Q: What does r2SCAN, without spin-orbit coupling, over all directions give for Li2SnGeS4 (Cm)?
A: The mean electron mass is 0.61 m_e.

Q: What does r2SCAN, over all directions give for ottemannite tin sesquisulfide?
A: The mean electron mass is 0.59 m_e.

Q: What does r2SCAN meta-GGA give for potassium tetraperoxotantalate (I-42m, tetragonal)?
A: The mean electron mass is 1.72 m_e.

Q: What does r2SCAN meta-GGA give for germanium disulfide (I-42d, tetragonal)?
A: The mean electron mass is 1.17 m_e.

Q: What does HSE06 with spin-orbit coupling where it matters, over all directions give for BiNb2O6F (Imma)?
A: The mean electron mass is 0.87 m_e.

Q: What does HSE06 with spin-orbit coupling where it matters, over all directions give for defect chalcopyrite HgIn<sub>2</sub>Te<sub>4</sub>?
A: The mean electron mass is 0.11 m_e.

Task: estimate the r2SCAN meta-GGA result for Bi<sub>2</sub>InO<sub>4</sub>F (C2/m, monoclinic).
Answer: mean electron mass 0.53 m_e